First-principles data

K3Ni2ZnF9 (P6_3/mmc, no. 194) by PBE+U -> ΔEf -2.71 eV atom⁻¹
Sc4O (Cmce, no. 64) by SevenNet-0 (machine-learned potential) (remark: doubtful: it relaxed to a cell whose proportions differ from the given one's by over 8%) -> ΔEf -1.26 eV atom⁻¹
Ba3In4O9 (R32, no. 155) by DFT-PBEsol -> ΔEf -2.08 eV atom⁻¹
Mn2FeCo (Imm2, no. 44) by SOGGA (remark: doubtful: it includes the strain energy of another functional's geometry) -> ΔEf 0.09 eV atom⁻¹
WSeTe (P-3m1, no. 164) by rev-vdW-DF2 -> ΔEf -0.27 eV atom⁻¹
MnCr2GeSe6 (R3, no. 146) by DFT-PBEsol -> ΔEf -0.36 eV atom⁻¹
TaRh2Co (Ama2, no. 40) by DFT-HSE06 -> ΔEf -0.38 eV atom⁻¹
PdGa4 (Ccce) by DFT-r2SCAN (remark: doubtful) -> ΔEf -0.22 eV atom⁻¹